Calculated properties

Crystal, Space group, System, measured, Theory, Remark, Result
dolomite CaMgC2O6, -, -0.8% uniaxial strain along [11-20], -, r2SCAN meta-GGA, -, "energy relative to the unstrained cell 0.317 meV/atom; uniaxial stress, positive in tension -1.188 GPa"
TaNb2N3, Immm, -, -, r2SCAN meta-GGA, -, longest distance from N to its first shell of neighbours 2.286 Å
monoclinic SrSc2O4 (strontium scandate), "C2/m, monoclinic", -, -, rev-vdW-DF2, -, formation energy -3.39 eV/atom
cubic LiFe3C, "Pm-3m, cubic", -, -, DFT (PBEsol), without LO-TO splitting, highest zone-center phonon frequency 730 cm-1
Li2CN2, I4/mmm, +1% biaxial strain in the (001) plane, -, DFT (PBEsol), -, strain normal to the (001) plane -0.636 %
tetragonal WO3 (tungsten trioxide), "P-42_1m, tetragonal", -, WO3 (phase not stated): band gap = 2.6 eV (direct), DFT (PBEsol), -, computed band gap 1.06 eV
Ni2AuAl, F-43m, -, -, DFT-LDA, -, density of states within about 0.2 eV of the Fermi level 0.569 states/eV per atom; mean Fermi velocity 5.619 10⁵ m/s
CuGaTeS, Cc, -1% biaxial strain in the (001) plane, -, HSE06 hybrid DFT, -, lattice constant a 7.994 Å; lattice constant b 7.997 Å; lattice constant c 6.874 Å; density 5.359 g/cm³; mean distance to the nearest neighbour 2.384 Å; shortest distance from Cu to its first shell of neighbours 2.315 Å
C20H16Br2, P-1, -1.5% biaxial strain in the (001) plane, -, r2SCAN+rVV10, -, mean electron effective mass 1.42 m_e
trigonal Fe2Si (diiron silicide), "P-3m1, trigonal", +0.8% uniaxial strain along [0001], -, HSE12, -, net magnetic moment 1.57 μB/atom
monoclinic Fe2Pd8Ir, "C2/m, monoclinic", -, -, MACE-MPA-0 (machine-learned potential), -, formation energy -0.01 eV/atom
monoclinic C2I4O2Pt2, "C2/c, monoclinic", at 1 GPa, -, GW (G₀W₀@r2SCAN), -, computed smallest direct gap 3.128 eV
Al2FeCu2, I4/mmm, -, -, MS-PBEl, doubtful: it includes the strain energy of another functional's geometry, formation energy -0.31 eV/atom
Ta7Pd6, R-3m, -, -, DFT (PBEsol), -, elastic constant C33 395.8 GPa; elastic constant C44 74.46 GPa; Poisson's ratio (Hill average) 0.312; longitudinal speed of sound in a polycrystal 4.951 km/s; transverse speed of sound in a polycrystal 2.586 km/s; elastic Debye temperature 340.4 K
trigonal HfZrTiSe6, "P312, trigonal", "+1.5% biaxial strain in the (0001) plane, other dimensions held", -, rev-vdW-DF2, -, "energy relative to the unstrained cell 3.901 meV/atom; mean in-plane stress, positive in tension 1.870 GPa"
NbMoGa6, P4/mmm, -, -, HSE06 hybrid DFT, -, computed band gap 0.00 eV